At the RPBE//rev-vdW-DF2 level, scission of surface-bound MoO(CH₂CHCH₂) into surface-bound MoO and CH₂CHCH₂ on Mo(111) (remark: DFT didn't follow the whole path) shows an activation energy from the adsorbed reactant of 0.47 eV.